When S substituting for Te in V2Te (space group P4/nmm) (1 in 8) is calculated with rVV10, the substitution energy is -1.63 eV. We ran mBEEF on the Ag_Mg defect in tetragonal MgNaSb (space group P4/nmm) (substitution level 1/16) (remark: doubtful: it includes the strain energy of another functional's geometry) and found that its substitution energy is 1.04 eV. When the Ca_Mg defect in tetragonal Rh6WMg (space group P4/mmm) (substitution level 1/4) is calculated with vdW-DF2 (remark: doubtful: it includes the strain energy of another functional's geometry), the substitution energy is 0.36 eV. When the Ag_Cu defect in orthorhombic Cu2SrO3 (space group Cmmm) (substitution level 1/12) is calculated with DFT (r2SCAN), the substitution energy is 1.39 eV. We ran DFT (r2SCAN) on Rh substituting for Nb in Nb3Se4 (space group P63/m) (1 in 12) and found that its substitution energy is 1.77 eV. When Bi substituting for Pt in CoPt3 (space group Pm-3m) (1 in 24) is calculated with DFT (LDA) (remark: doubtful: it includes the strain energy of another functional's geometry), the substitution energy is 1.22 eV. We ran MACE-MPA-0 (machine-learned potential) on the B_Si defect in reidite (ZrSiO4) (substitution level 1/10) and found that its substitution energy is 3.54 eV. When Zr substituting for Hf (next to 6 Fe, 6 Hf and 2 Rh) in Hf6Fe5Rh (space group C2/m) (1 in 12) is calculated with DFT (r2SCAN) (remark: doubtful: it includes the strain energy of another functional's geometry), the substitution energy is 0.28 eV. When the Cd_Al defect (site 3 of 3) in orthorhombic Al4AgAu3Sr2 (space group C222) (substitution level 1/12) is calculated with vdW-DF3-opt2 (remark: doubtful: it includes the strain energy of another functional's geometry), the substitution energy is 0.48 eV. We ran PET-OMat-S (machine-learned potential) on the Y_Hf defect in cubic VHf3C4 (space group Pm-3m) (substitution level 1/12) and found that its substitution energy is 2.27 eV. We ran PBEsol+D3(BJ) on the As_Zn defect in kesterite SnZnCu2S4 (substitution level 1/4) (remark: doubtful: it includes the strain energy of another functional's geometry) and found that its substitution energy is 3.16 eV. We ran rSCAN on the Pd_Si defect (site 2 of 4) in triclinic SiO2 (space group P1) (substitution level 1/8) (remark: doubtful: it includes the strain energy of another functional's geometry) and found that its substitution energy is 10.82 eV. When Si substituting for Ga in La3Co7Ga2 (space group C2/m) (1 in 6) is calculated with DFT (PBEsol), the substitution energy is -0.86 eV. When the Br_Se defect (next to 3 W) in rhombohedral WTaS2Se2 (space group R3m) (substitution level 1/8) is calculated with TM (remark: doubtful: it includes the strain energy of another functional's geometry), the substitution energy is 0.93 eV. We ran r2SCAN+SOC on the Cd_Ir defect in tetragonal IrNb (space group P4/mmm) (substitution level 1/16) (remark: doubtful: it includes the strain energy of another functional's geometry) and found that its substitution energy is 1.51 eV. We ran DFT (PBEsol) on the Hf_Zr defect in tetragonal GaPtZr4 (space group I422) (substitution level 1/16) and found that its substitution energy is 0.08 eV. When the Sn_Sb defect in orthorhombic GaIn3As2Sb2 (space group Pmm2) (substitution level 1/8) is calculated with hybrid DFT (HSE06) (remark: doubtful: it includes the strain energy of another functional's geometry), the substitution energy is 1.18 eV. We ran DFT (PBEsol) on the Hg_B defect (site 3 of 5) in triclinic GaB5P6 (space group P1) (substitution level 1/10) (remark: doubtful: it relaxed to a cell whose proportions differ from the given one's by over 8%) and found that its substitution energy is 3.00 eV. We ran r2SCAN+rVV10 on the Hf_Ti defect (next to 4 Co, 4 Mo and 6 Ti) in tetragonal Co3MoTi4 (space group P4/mmm) (substitution level 1/16) and found that its substitution energy is 0.38 eV. We ran MACE-MPA-0 (machine-learned potential) on the Ti_Ta defect (next to 7 Al, 5 Cu, 1 Ta and 3 W) in monoclinic Al4Cu4WTa3 (space group Cm) (substitution level 1/9) and found that its substitution energy is -0.02 eV. We ran MACE-MPA-0 (machine-learned potential) on the Pd_Mg defect in antifluorite Mg2Si (substitution level 1/32) and found that its substitution energy is -0.52 eV. When the In_Sr defect in tetragonal HfSrO3 (space group I4/mcm) (substitution level 1/8) is calculated with MACE-MPA-0 (machine-learned potential), the substitution energy is 4.78 eV. We ran r2SCAN+rVV10 on the Fe_Ni defect in cubic NiPt7 (space group Fm-3m) (substitution level 1/4) (remark: doubtful) and found that its substitution energy is -1.05 eV. When the Bi_Te defect (site 6 of 8) in monoclinic Hg5Cd3Te8 (space group Cm) (substitution level 1/16) is calculated with DFT (LDA) (remark: doubtful: it includes the strain energy of another functional's geometry), the substitution energy is 1.19 eV. When the Al_Co defect in tetragonal Ga2CoIr (space group P4/mmm) (substitution level 1/8) is calculated with PET-OMat-S (machine-learned potential), the substitution energy is 1.27 eV. When the Sb_P defect in tetragonal Ni4CaAsP2 (space group P4/mmm) (substitution level 1/8) is calculated with hybrid DFT (HSE06), the substitution energy is 0.67 eV. When Cl substituting for B (site 2 of 2) in beta-MoB2 (space group R-3m) (1 in 16) is calculated with r2SCAN+SOC (remark: doubtful: it includes the strain energy of another functional's geometry), the substitution energy is 9.28 eV. When the F_O defect (next to 3 Hf) in triclinic HfPbO3 (space group P-1) (substitution level 1/18) is calculated with BEEF-vdW (remark: doubtful: it includes the strain energy of another functional's geometry), the substitution energy is 0.86 eV. When the Ga_Fe defect in cubic Al3Fe2Si (space group Fd-3m) (substitution level 1/8) is calculated with MACE-MPA-0 (machine-learned potential), the substitution energy is 1.72 eV. When the Zr_Sr defect in cubic AlHfSr2O6 (space group Fm-3m) (substitution level 1/8) is calculated with hybrid DFT (HSE06), the substitution energy is -5.47 eV. We ran DFT (r2SCAN) on Hf substituting for V in Nb2VMo (space group F-43m) (1 in 8) and found that its substitution energy is 0.41 eV. We ran DFT (PBEsol) on the Se_Po defect in tetragonal Cd2SPo (space group I-42d) (substitution level 1/8) and found that its substitution energy is -0.70 eV.